Calculated properties

- Sc3RhAl3Ge2 (P-62m): r2SCAN interband ε2 (3 eV) 16, interband ε2 (5 eV) 10
- Mg3Mn3(AsO4)4 (P21/c): r2SCAN+U net moment 0.00 μB/atom